Simulation summary

Task: estimate the DFT-HSE06 result for a slab cut parallel to the (101̄0) plane of Au₅Ta (~13 Å slab cut parallel to {11-20} of the hexagonal parent structure, with Pd occupying the outermost Au sites).
Answer: work function Φ 4.5 eV

Q: What does DFT-r2SCAN give for a neutral V vacancy in HfZrVS6 (R3) (36-atom cell)?
A: The average DOS within approximately ±0.4 eV of the Fermi level is 0.304 states/eV per atom, the spin polarisation near the Fermi level is -11.50 %, the total magnetization of the cell is 0.679 Bohr magnetons and the largest on-site spin moment is 0.206 Bohr magnetons.

Q: What does DFT (LDA) give for a neutral Ta vacancy defect in TaHfC₂ (No. 166) (28-atom cell, μi = μi(pure element)) (remark: doubtful: it includes the strain energy of another functional's geometry)?
A: The formation energy is 6.8 eV.

Q: What does PBEsol+DMFT give for ZrMnZn3Cu (R3m)?
A: The calculated band gap is 0.0 eV.